Computed values

transition-state theory on optB88-vdW//r2SCAN+rVV10 predicts that the reaction [C2H5S]* + Hf(NMe2)4 → NMe2* + [C2H5S]Hf(NMe2)3 (Hf(NMe2)4 = tetrakis(dimethylamido)hafnium) at a full inhibitor layer of ethanethiol (bound by EtSH → C2H5S* + ½ H2; 6.1 per nm²) on bare Cu(111) (1.48 nm² cell, gas at 10 Pa) (remark: not checked against measurements; a higher saddle may lie on the way; a surface atom is drawn up, over an unknown barrier; an inhibitor lifts off the surface, over an unknown barrier; from a constrained structure, not a true saddle; includes a rearrangement of the surface; the top may be a constrained point on the way into the layer; with estimated vibrations) has a log10 of the net rate per site in s⁻¹ at 150 °C, for this reaction in the absence of competing ones of -26.8, a log10 of the net rate per site in s⁻¹ at 250 °C, for this reaction in the absence of competing ones of -22.7 and a log10 of the net rate per site in s⁻¹ at 350 °C, for this reaction in the absence of competing ones of -19.9.